Simulation summary

| Crystal | Space group | Case | Functional | Result |
|---|---|---|---|---|
| LiMgPdSn-type VFeCoSi | - | - | PBE | lattice constant a 5.650 Å; density 7.139 g/cm³; mean distance to the nearest neighbour 2.446 Å; shortest distance between two atoms 2.446 Å |
| Ti3In | - | (0001) thin film, thickness ≈ 7 Å | PBE | work function 4.18 eV |
| fcc Pd (111) | - | 13.7 Å slab | PW91 | density of states within about 0.2 eV of the Fermi level 2.316 states/eV per atom |
| orthorhombic SnGeO4 (100) | Cmmm | 12.9 Å slab | HSE06 | calculated smallest direct gap 2.311 eV |